DFT results

We ran DFT (r2SCAN) on GaN3Sc2 (Imm2) and found that its cell volume per atom is 12 Å^3/atom.

When F6FeMn (P1) is calculated with r2SCAN+U, the cell volume per atom is 13 Å^3/atom.

When HfLaSe5Y (P21/c) is calculated with r2SCAN+rVV10, the cell volume per atom is 24 Å^3/atom.

When La2Mo2Te5 (P21/m) is calculated with r2SCAN+rVV10, the ρ is 6.50 g/cm^3, the energy relative to competing phases is 49 meV atom⁻¹, the cohesive energy (E_coh) is 4.78 eV per atom and the electronic DOS g(EF) is 0.19 per eV per atom.

We ran hybrid DFT (HSE06) on CrNdOTe (P4/nmm) (remark: 4f levels left out) and found that its theoretical band gap is 1.6 eV.

We ran DFT (r2SCAN) on full-Heusler Fe2HfSi and found that its cell volume per atom is 13 Å^3/atom.

We ran DFT (r2SCAN) on BaN4Ti3 (P4/nmm) and found that its theoretical band gap is 0.0 eV.

When NaCaAs (P4/nmm) is calculated with hybrid DFT (HSE06), the theoretical smallest direct band-gap energy Eg,dir is 1.55 eV.